Computed values

With DFT (LDA), we obtain for a neutral Ba vacancy in BaSn2Te3 [Pmc21] (24-atom cell, from the pure elements) (remark: doubtful: it includes the strain energy of another functional's geometry) a formation energy of 4.7 eV.
With DFT (LDA), we obtain for a neutral F monovacancy in manganese(II) fluorosulfate (MnS2O6F2) [P-3] (33-atom cell, μi = μi(pure element)) (remark: doubtful: it includes the strain energy of another functional's geometry) a formation energy of 3.3 eV.
With DFT-HSE06, we obtain for neutral antisite Ni on the Ga sublattice (4-fold site) in SrPtNiGa2 [P4/nmm] (30-atom cell, μi = μi(pure element)) (remark: doubtful: it includes the strain energy of another functional's geometry) a formation energy of 1.5 eV.
With DFT-HSE06, we obtain for a neutral Cu-on-Ga antisite in Sc4Pd2CuGa [R-3m] (32-atom cell, from the pure elements) (remark: doubtful: it includes the strain energy of another functional's geometry) a formation energy of 0.8 eV.
Calculations on a neutral Au monovacancy in ScAu2Al [Fm-3m] (32-atom cell, μi = μi(pure element)) with DFT-r2SCAN yield a formation energy of 1.0 eV.
Calculations on a neutral Pd monovacancy (site 1 of 2) in CrPtPd6 [P4/mmm] (32-atom cell, μi = μi(pure element)) with DFT-HSE06 (remark: doubtful: it includes the strain energy of another functional's geometry) yield a formation energy of 1.2 eV.
Calculations on neutral interstitial C in Hf3Zr4N7 [C2/m] (42-atom cell, μi = μi(pure element)) with DFT-PBEsol yield a formation energy of 4.2 eV.
With PET-MAD-S 1.6 (machine-learned potential), we obtain for a neutral S monovacancy (site 2 of 5) in ordered Hf0.5Zr0.5S1.25Te0.75 [P1] (24-atom cell, μi = μi(pure element)) (remark: doubtful: it includes the strain energy of another functional's geometry) a formation energy of 3.9 eV.
With DFT-PBEsol, we obtain for a neutral Ti monovacancy in TiV2Ir [P4_2/mmc] (32-atom cell, μi = μi(pure element)) a formation energy of 2.4 eV.
With DFT-HSE06, we obtain for a neutral Sn monovacancy (site 2 of 4) in In3Sn5 [Pmmm] (supercell of 32 atoms, under indium-rich conditions) (remark: doubtful: it includes the strain energy of another functional's geometry) a formation energy of 0.4 eV.
With rVV10, we obtain for neutral antisite Re on the Se sublattice in ordered ReSe0.5Te1.5 [P-1] (36-atom cell, μi = μi(pure element)) (remark: doubtful) a formation energy of 5.3 eV.
With DFT-HSE06, we obtain for a neutral Ag monovacancy in ScAgTe2 [P-42_1m] (32-atom cell, μi = μi(pure element)) (remark: doubtful: it includes the strain energy of another functional's geometry) a formation energy of 0.9 eV.